With r2SCAN+rVV10, we obtain for the reaction N-H* + AsH3 → N-AsH2* + H2 on amorphous Si2N2O with 1.7 NH2, 3.4 OH and 3.4 NH per nm² (1.18 nm² cell) (remark: its edge-sharing tetrahedra may be unusually reactive; one patch of a glass that a learned potential made; the slab has a lower form) a product-state length of the newly formed As–N bond of 1.86 Å.
Calculations on the reaction N-H* + AsH3 → N-AsH2* + H2 on a-Si3N4 surface bearing 4.3 NH2 groups and 4.3 NH groups per nm² (1.16 nm² cell) with r2SCAN+rVV10 (remark: its edge-sharing tetrahedra may be unusually reactive; one patch of a glass that a learned potential made; the slab has a lower form) yield a product-state length of the newly formed As–N bond of 1.86 Å.